MACE-MPA-0 (machine-learned potential) predicts that Ba4CaO5 (I4/m) has a shear modulus (Hill average) of 37.35 GPa, a Young's modulus (Hill average) of 94.25 GPa, an elastic constant C11 of 117.4 GPa, an elastic constant C12 of 41.53 GPa, an elastic constant C13 of 38.83 GPa and an elastic constant C33 of 120.6 GPa.
PET-OMat-S (machine-learned potential) predicts that SrCaNI (P-3m1) has a shear modulus (Hill average) of 27.88 GPa, a Young's modulus (Hill average) of 69.35 GPa, an energy relative to the R-3m structure of -1.32 meV/atom, a Poisson's ratio (Hill average) of 0.244, a longitudinal speed of sound in a polycrystal of 4.315 km/s and a transverse speed of sound in a polycrystal of 2.512 km/s.
PET-OMat-S (machine-learned potential) gives Ge₇Si (P4̄m2) a shear modulus (Hill average) of 44.90 GPa, a Young's modulus (Hill average) of 107.3 GPa, an elastic constant C11 of 125.8 GPa, an elastic constant C12 of 13.86 GPa, an elastic constant C13 of 36.65 GPa and an elastic constant C33 of 101.8 GPa.
MACE-MPA-0 (machine-learned potential) gives Hf2NbFe4Ge4 (Immm) a shear modulus (Hill average) of 72.62 GPa, a Young's modulus (Hill average) of 191.0 GPa, a Poisson's ratio (Hill average) of 0.315, a longitudinal speed of sound in a polycrystal of 5.227 km/s, a transverse speed of sound in a polycrystal of 2.716 km/s and an elastic Debye temperature of 368.8 K.
Stillinger-Weber (force field) gives Cd₆HgS₃Te₄ (R3m) a shear modulus (Hill average) of 23.63 GPa, a Young's modulus (Hill average) of 60.85 GPa, an elastic constant C11 of 78.42 GPa, an elastic constant C12 of 30.96 GPa, an elastic constant C13 of 30.49 GPa and an elastic constant C33 of 89.91 GPa.
GGA-PBEsol predicts that HK (Fm3̄m) has a shear modulus (Hill average) of 11.17 GPa, a Young's modulus (Hill average) of 26.79 GPa, an elastic constant C11 of 32.20 GPa, an elastic constant C12 of 6.18 GPa and an elastic constant C44 of 10.08 GPa.
PET-OMAD-S (machine-learned potential) predicts that Zr7TiSi8 (Cm) has a shear modulus (Hill average) of 90.82 GPa, a Young's modulus (Hill average) of 222.9 GPa, a Poisson's ratio (Hill average) of 0.227, a longitudinal speed of sound in a polycrystal of 6.798 km/s, a transverse speed of sound in a polycrystal of 4.038 km/s and an elastic Debye temperature of 518.0 K.
MACE-MPA-0 (machine-learned potential) predicts that AlIrO₄ (Pmmm) (Pmmm site ordering, fraction of unlike pairs = 50%) has a shear modulus (Hill average) of 81.27 GPa, a Young's modulus (Hill average) of 212.9 GPa, a highest zone-centre vibration of the computed cell of 661.4 cm⁻¹, an energy relative to the I41md order of 42.94 meV/atom, a Poisson's ratio (Hill average) of 0.310 and a longitudinal speed of sound in a polycrystal of 6.195 km/s.
GGA-PBEsol predicts that As₂Ga₂Sr (P6₃/mmc) has a shear modulus (Hill average) of 39.22 GPa, a Young's modulus (Hill average) of 95.74 GPa, an elastic constant C11 of 110.8 GPa, an elastic constant C12 of 32.44 GPa, an elastic constant C13 of 31.19 GPa and an elastic constant C33 of 103.1 GPa.
GGA-PBEsol predicts that orthorhombic Cd₂O₄Sn has a shear modulus (Hill average) of 47.98 GPa, a Young's modulus (Hill average) of 130.0 GPa, a Poisson's ratio (Hill average) of 0.355, a longitudinal speed of sound in a polycrystal of 5.305 km/s and a transverse speed of sound in a polycrystal of 2.515 km/s.
PET-OMat-S (machine-learned potential) predicts that BiLa₃LuSb₃ (Amm2) has a shear modulus (Hill average) of 25.42 GPa, a Young's modulus (Hill average) of 65.44 GPa, a Poisson's ratio (Hill average) of 0.287, a longitudinal speed of sound in a polycrystal of 3.453 km/s, a transverse speed of sound in a polycrystal of 1.887 km/s and an elastic Debye temperature of 193.6 K.
PET-OMAD-S (machine-learned potential) gives HgCd4S2Te3 (R3m) a shear modulus (Hill average) of 13.68 GPa, a Young's modulus (Hill average) of 37.30 GPa, an elastic constant C11 of 68.33 GPa, an elastic constant C12 of 34.99 GPa, an elastic constant C13 of 32.00 GPa and an elastic constant C33 of 75.64 GPa.
PET-OMat-S (machine-learned potential) gives Hf₃NiSb₂Zr₃ (P6̄2m) a shear modulus (Hill average) of 57.57 GPa, a Young's modulus (Hill average) of 148.5 GPa, an elastic constant C11 of 196.3 GPa, an elastic constant C12 of 74.47 GPa, an elastic constant C13 of 92.47 GPa and an elastic constant C33 of 150.2 GPa.
MACE-MPA-0 (machine-learned potential) predicts that Cu₂O₅Sr₃ (Immm) has a shear modulus (Hill average) of 57.18 GPa, a Young's modulus (Hill average) of 144.6 GPa, a Poisson's ratio (Hill average) of 0.265, a longitudinal speed of sound in a polycrystal of 5.741 km/s, a transverse speed of sound in a polycrystal of 3.248 km/s and an elastic Debye temperature of 442.1 K.
MACE-MPA-0 (machine-learned potential) predicts that FeKO₆Ta₂ (Fm3̄m) (remark: not the ground state) has a shear modulus (Hill average) of 92.42 GPa, a Young's modulus (Hill average) of 238.0 GPa, an elastic constant C11 of 377.9 GPa, an elastic constant C12 of 91.39 GPa, an elastic constant C44 of 68.40 GPa and a Poisson's ratio (Hill average) of 0.288.
MACE-MPA-0 (machine-learned potential) gives HKO₃Te (P1̄) a shear modulus (Hill average) of 7.36 GPa, a Young's modulus (Hill average) of 17.90 GPa, a Poisson's ratio (Hill average) of 0.217, a longitudinal speed of sound in a polycrystal of 2.493 km/s, a transverse speed of sound in a polycrystal of 1.499 km/s and an elastic Debye temperature of 187.5 K.
PET-OMat-S (machine-learned potential) predicts that Ge₃Ni₅Pt₃Si₅ (Cm) has a shear modulus (Hill average) of 59.32 GPa, a Young's modulus (Hill average) of 157.6 GPa, a Poisson's ratio (Hill average) of 0.328, a longitudinal speed of sound in a polycrystal of 5.026 km/s, a transverse speed of sound in a polycrystal of 2.540 km/s and an elastic Debye temperature of 352.1 K.
Stillinger-Weber (force field) predicts that CdS₃SeZn₃ (Amm2) has a shear modulus (Hill average) of 36.43 GPa, a Young's modulus (Hill average) of 94.95 GPa, a Poisson's ratio (Hill average) of 0.303, a longitudinal speed of sound in a polycrystal of 5.294 km/s, a transverse speed of sound in a polycrystal of 2.813 km/s and an elastic Debye temperature of 335.0 K.
MACE-MPA-0 (machine-learned potential) predicts that TaTiSi (P4/nmm) (remark: doubtful: the cell is unstable against strain in DFT) has a shear modulus (Hill average) of 43.68 GPa, a Young's modulus (Hill average) of 120.3 GPa, an elastic constant C11 of 191.8 GPa, an elastic constant C12 of 189.6 GPa, an elastic constant C13 of 92.69 GPa and an elastic constant C33 of 333.1 GPa.
PET-OMat-S (machine-learned potential) gives Cd₂STe₃Zn₂ (R3m) (in the unit cell of Mg₂Zn₂STe₃) a shear modulus (Hill average) of 15.88 GPa, a Young's modulus (Hill average) of 42.81 GPa, an elastic constant C11 of 67.31 GPa, an elastic constant C12 of 34.81 GPa, an elastic constant C13 of 33.22 GPa and an elastic constant C33 of 88.42 GPa.
PET-OMat-S (machine-learned potential) gives Mg₅Sn₃ (P4/mmm) a shear modulus (Hill average) of 12.68 GPa, a Young's modulus (Hill average) of 34.55 GPa, an elastic constant C11 of 81.61 GPa, an elastic constant C12 of 25.96 GPa, an elastic constant C13 of 28.48 GPa and an elastic constant C33 of 54.18 GPa.
SevenNet-0 (machine-learned potential) gives Al₉Cu₄Rh₂ (P3̄m1) a shear modulus (Hill average) of 24.77 GPa, a Young's modulus (Hill average) of 69.37 GPa, an elastic constant C11 of 145.9 GPa, an elastic constant C12 of 102.1 GPa, an elastic constant C13 of 89.37 GPa and an elastic constant C33 of 195.4 GPa.
PET-OMat-S (machine-learned potential) gives Nb4CrMoB4 (P4/m) a shear modulus (Hill average) of 175.2 GPa, a Young's modulus (Hill average) of 426.8 GPa, an elastic constant C11 of 490.1 GPa, an elastic constant C12 of 123.1 GPa, an elastic constant C13 of 152.6 GPa and an elastic constant C33 of 432.7 GPa.
PET-OMAD-S (machine-learned potential) gives HgSnSr₂ (Pm3̄m) a shear modulus (Hill average) of 19.83 GPa, a Young's modulus (Hill average) of 49.25 GPa, a highest zone-centre vibration of the computed cell of 129.3 cm⁻¹, an energy relative to the Fm-3m order of 48.36 meV/atom, a Poisson's ratio (Hill average) of 0.242 and a longitudinal speed of sound in a polycrystal of 2.966 km/s.
PET-OMat-S (machine-learned potential) gives AgIr₆Pt (P4/mmm) a shear modulus (Hill average) of 120.3 GPa, a Young's modulus (Hill average) of 315.3 GPa, an elastic constant C11 of 401.7 GPa, an elastic constant C12 of 217.7 GPa, an elastic constant C13 of 212.3 GPa and an elastic constant C33 of 400.4 GPa.
PET-OMat-S (machine-learned potential) predicts that Ge₂Ni₂Ru₅Si₂ (P3m1) has a shear modulus (Hill average) of 45.93 GPa, a Young's modulus (Hill average) of 128.1 GPa, an elastic constant C11 of 313.0 GPa, an elastic constant C12 of 192.6 GPa, an elastic constant C13 of 124.0 GPa and an elastic constant C33 of 316.3 GPa.
Stillinger-Weber (force field) gives Cd₃Hg₂S₃Te₂ (I4̄m2) a shear modulus (Hill average) of 23.54 GPa, a Young's modulus (Hill average) of 61.35 GPa, an elastic constant C11 of 78.15 GPa, an elastic constant C12 of 31.93 GPa, an elastic constant C13 of 41.73 GPa and an elastic constant C33 of 81.45 GPa.
r²SCAN+D3(BJ) predicts that BaIn₂O₄ (R3̄m) (in the unit cell of BaBi₂O₄) has a shear modulus (Hill average) of 25.43 GPa, a Young's modulus (Hill average) of 61.25 GPa, an elastic constant C11 of 51.15 GPa, an elastic constant C12 of 10.09 GPa and an elastic constant C13 of 23.02 GPa.
PET-OMat-S (machine-learned potential) predicts that FNiO₂ (C222₁) has a shear modulus (Hill average) of 30.18 GPa, a Young's modulus (Hill average) of 78.51 GPa, a Poisson's ratio (Hill average) of 0.301, a longitudinal speed of sound in a polycrystal of 5.000 km/s, a transverse speed of sound in a polycrystal of 2.668 km/s and an elastic Debye temperature of 402.2 K.
PET-OMat-S (machine-learned potential) predicts that Ru₆TaTi₅ (Cmmm) has a shear modulus (Hill average) of 106.6 GPa, a Young's modulus (Hill average) of 273.8 GPa, a Poisson's ratio (Hill average) of 0.284, a longitudinal speed of sound in a polycrystal of 6.081 km/s, a transverse speed of sound in a polycrystal of 3.340 km/s and an elastic Debye temperature of 450.8 K.
MACE-MPA-0 (machine-learned potential) gives CoNb₂Os₃ (R3̄m) a shear modulus (Hill average) of 82.15 GPa, a Young's modulus (Hill average) of 225.2 GPa, an elastic constant C11 of 450.9 GPa, an elastic constant C12 of 265.6 GPa, an elastic constant C13 of 204.9 GPa and an elastic constant C33 of 385.1 GPa.
MACE-MPA-0 (machine-learned potential) predicts that γ-MnO2 (C2/m) (remark: not the ground state) has a shear modulus (Hill average) of 62.00 GPa, a Young's modulus (Hill average) of 158.4 GPa, a Poisson's ratio (Hill average) of 0.277, a longitudinal speed of sound in a polycrystal of 6.599 km/s, a transverse speed of sound in a polycrystal of 3.663 km/s and an elastic Debye temperature of 556.2 K.